Computed values

Crystal & Space group & System & Theory & Remark & Result & experimental value \\
\hline
indium yttrium aluminum nitride InY$_{3}$Al$_{2}$N$_{6}$ & #8 & - & GGA-PBEsol & - & ⟨d$_{NN}$⟩ (Y site, 4-fold coordination) 2.247 Å & - \\
PdAg4Cd2In & R-3m & at 6 GPa & GGA-PBE & - & V/N 17.8 A^3/atom & - \\
copper indium tin phosphide CuInSn$_{2}$P$_{4}$ & #82 & [100]–[001] shear strain: +1.2% & PET-OMAD-S (machine-learned potential) & - & E$_{strain}$ 0.459 meV atom⁻¹; shearing stress 0.521 GPa & - \\
hafnium zirconium oxide Hf$_{3}$ZrO$_{8}$ & #111 & -1% uniaxial strain parallel to [001] & GGA-PBEsol & doubtful: two programs disagree under PBEsol & hole effective mass (harmonic mean over directions) 1.845 mₑ & - \\
magnesium cadmium zinc oxide MgCd$_{2}$ZnO$_{4}$ & #6 & (001)-plane biaxial strain: +1.2% & MACE-MPA-0 (machine-learned potential) & - & E$_{strain}$ 1.393 meV atom⁻¹; mean in-plane stress (negative in compression) 1.298 GPa & - \\
silver aluminum indium oxide Ag$_{6}$Al$_{5}$InO$_{12}$ & #162 & - & MACE-MPA-0 (machine-learned potential) & - & ΔH$_{f}$ -1.92 eV/atom & - \\
GeSc$_{2}$STe$_{3}$ & - & two-dimensional crystal & LDA & doubtful & ionization potential (IP) 5.23 eV & - \\
Sn$_{3}$GeO$_{8}$ & #71 & - & BLYP+D3 & - & calculated energy gap 0.36 eV & - \\
intermetallic Ru$_{3}$Rh$_{2}$ & #12 & [001]–[010] shear strain: +2.25% & GGA-PBE & - & mean distance to the closest neighbouring atom 2.634 Å; distance from ruthenium to the closest atom in its first coordination shell 2.596 Å; distance from ruthenium to the furthest atom in its first coordination sphere 2.785 Å & - \\
Na2CeTe2F & Cmmm & - & GGA-PBE & - & net magnetic moment μ 0.17 μB/atom & - \\
ScCrBC & Pmmn & - & GGA-PBE & - & V/N 10.9 A^3/atom & - \\
half-Heusler niobium iron antimonide & - & - & LDA & - & isotropic shear modulus μ (Hill approximation) 93.42 GPa; E$_{Hill}$ 242.5 GPa; c$_{11}$ 364.6 GPa; c$_{12}$ 117.9 GPa; c$_{44}$ 77.48 GPa & - \\
gamma-trisilicon tetranitride & - & (001)-plane biaxial strain: +0.75% & r²SCAN & - & density 3.995 g/cc; mean distance to the closest neighbouring atom 1.806 Å; distance from silicon to the closest atom in its first coordination shell 1.780 Å; distance from silicon to the furthest atom in its first coordination sphere 1.888 Å; strain perpendicular to the (001) plane -0.528 % & Si3N4 (cubic spinel, Fd-3m): density 3.93 g/cm³ (approximate, high-pressure phase metastable at ambient pressure) \\
soda ash & #12 & +1% uniaxial strain parallel to [001] & revPBE & - & calculated smallest direct gap 4.370 eV & - \\
manganese(II) telluride & #194 & ε$_{biax}$ = +2.4% in the (0001) plane, all other strains zero & LDA & - & mean distance to the closest neighbouring atom 2.605 Å; distance from manganese to the closest atom in its first coordination shell 2.547 Å; distance from manganese to the furthest atom in its first coordination sphere 2.664 Å & - \\
HfCoGe$_{2}$Si$_{2}$ & #160 & (11$\bar{2}$0)-plane biaxial strain: -2% & GGA-PBE & - & V/N 16.1 A^3/atom & - \\
Co$_{5}$Pd$_{3}$Si$_{2}$Ge$_{2}$ & #25 & P = 1.5 GPa & GGA-PBE & - & a 3.963 Å; b-axis lattice constant 5.242 Å; lattice constant c 7.240 Å; density 9.004 g/cc; mean distance to the closest neighbouring atom 2.369 Å; distance from cobalt to the closest atom in its first coordination shell 2.211 Å & - \\
intermetallic RhCu$_{2}$Al$_{6}$ & #12 & +2% uniaxial strain parallel to [100] & r²SCAN & - & E$_{strain}$ 2.926 meV atom⁻¹; uniaxial stress σ (positive in tension) 2.936 GPa & - \\
cubic cadmium(II) telluride & #216 & uniaxially strained by +3.6% along [001], zero transverse strain & GGA-PBEsol & - & E$_{strain}$ 6.719 meV atom⁻¹; uniaxial stress σ (positive in tension) 1.859 GPa & - \\
intermetallic TaW$_{2}$Nb$_{2}$ & #139 & - & MACE-MPA-0 (machine-learned potential) & without LO-TO splitting & highest optical phonon frequency at Γ 237 1/cm & - \\
intermetallic GaPt$_{7}$ & #225 & - & AM05 & - & electronic density of states near the Fermi level (within about 0.2 eV) 1.122 states/eV per atom & - \\
rock-salt carborundum & - & - & r²SCAN+D3(BJ) & - & electronic density of states near the Fermi level (within about 0.2 eV) 0.087 states/eV per atom & - \\
intermetallic Ni$_{2}$Cu$_{3}$Al$_{2}$ & #160 & (0001)-plane biaxial strain: -1% & EAM (force field) & doubtful: it relaxed to a cell whose proportions differ from the given one's by over 8% & E$_{strain}$ 1.201 meV atom⁻¹; mean in-plane stress (negative in compression) -1.525 GPa & - \\
rhombohedral barium titanium oxide & - & - & r²SCAN & - & ΔH$_{f}$ -3.40 eV/atom & BaTiO3 (P4mm): formation enthalpy -1659.8 kJ/mol (298 K) \\